Computed values

GaAs in F-43m, Si on Ga's site at the antiphase boundary on (110), after sliding sideways from the ideal structure, charge +1, relative to its site in the bulk
functional: r2SCAN (VASP)
remark: not checked against measurements; the reference site may not be converged
site energy at 0.9 Å from the fault center with 1 Ga and 3 As neighbors: -0.206 eV
E_seg (3.0 Å from the fault midplane, coordinated by 4 As): 0.069 eV
E_seg (5.0 Å from the fault midplane, coordinated by 4 As): -0.022 eV
E_seg (7.0 Å from the fault midplane, coordinated by 4 As): 0.033 eV

SiC in P63mc, substitutional V on the Si site at the (5,3) triple Shockley stacking fault on the (0001) plane, 4H, Zhdanov sequence running toward the Si face, q = +1, with respect to the same defect at the bulk cubic site on the polar fault's low-energy side
functional: PBEsol on rescaled r2SCAN geometries (VASP)
remark: not checked against measurements; uncertain by about 0.01 eV from the potential step across the fault
E_site (cubic stacking, 0.9 Å from the fault midplane toward the anion face): 0.114 eV
site energy ΔE in a hexagonal (h) stacking environment, 1.6 Å from the centre of the planar defect towards the cation-terminated face: 0.167 eV
E_site (cubic stacking, 3.5 Å from the fault midplane toward the anion face): 0.056 eV

Si in Fd-3m, nitrogen replacing silicon at the intrinsic stacking fault on the (111) plane, net charge +1, measured from its energy on the bulk site
functional: r2SCAN (VASP)
remark: not checked against measurements
E_seg (hexagonal stacking, 0.4 Å from the fault midplane): 0.036 eV
E_seg (hexagonal stacking, 2.8 Å from the fault midplane): 0.062 eV
site energy at 3.6 Å from the fault center (cubic stacking): 0.002 eV
site energy at 5.9 Å from the fault center (cubic stacking): 0.034 eV
site energy at 9.8 Å from the fault center (cubic stacking): 0.003 eV

GaP in F-43m, Y_Ga at the (110) APB, slid along the fault plane from the ideal geometry, net charge 0, vs. the equivalent bulk site
functional: HSE06 on r2SCAN geometries (VASP)
remark: not checked against measurements; the reference site may not be converged
site energy at 0.9 Å from the fault center with 3 P and 1 Ga neighbors: 0.792 eV
E_seg (2.9 Å from the fault midplane, coordinated by 4 P): -0.272 eV